First-principles data

substitutional Rh on one Si site 1.9 Å below the Si-terminated TaSi2(10-12) surface by rev-vdW-DF2 => height of Rh above the clean surface's top atoms -1.87 Å, displacement of Rh from the lattice site 0.09 Å, distance from Rh to the nearest Si 2.50 Å, distance from Rh to the nearest Ta 2.63 Å, Bader charge of Rh -0.95 e, largest displacement of a host atom 0.14 Å
one rhodium atom incorporated in MnP-type RhSi at the silicon lattice site 1.4 Å below the (011) surface terminated by silicon, axis convention b < a < c by rev-vdW-DF2 => height of Rh above the clean surface's top atoms -1.43 Å, displacement of Rh from the lattice site 0.33 Å, distance from Rh to the nearest Si 2.33 Å, distance from Rh to the nearest Rh 2.52 Å, Bader charge of Rh -0.34 e, largest displacement of a host atom 0.47 Å
Rh in place of one Si atom 0.5 Å below the Si/Ti-terminated C54-TiSi2(131) surface, axes a < b < c by rev-vdW-DF2 (remark: metastable, as a structure with a displaced host atom lies lower) => height of Rh above the clean surface's top atoms -0.10 Å, displacement of Rh from the lattice site 0.47 Å, distance from Rh to the nearest Si 2.38 Å, distance from Rh to the nearest Ti 2.59 Å, Bader charge of Rh -0.83 e, largest displacement of a host atom 0.25 Å
Rh_Ta in Ta(110) (site depth 2.2 Å) by rev-vdW-DF2 => height of Rh above the clean surface's top atoms -2.29 Å, displacement of Rh from the lattice site 0.05 Å, distance from Rh to the nearest Ta 2.74 Å, Bader charge of Rh -1.24 e, largest displacement of a host atom 0.09 Å